First-principles data

We ran HSE06 hybrid DFT on the (101) surface of W3MoCr2 (space group P4/mmm) (5.8 Å film) (remark: doubtful: it includes the strain energy of another functional's geometry) and found that its γ_surf is 3.2 J m⁻².